Calculated properties

- S4Se3Sn2TeZr2, freestanding sheet: GGA-PBE (remark: doubtful: it includes the strain energy of another functional's geometry) enthalpy of mixing from the two-dimensional end members ZrSnS2Se2 and ZrSnS2Te2 of the same structure type -0.032 meV per atom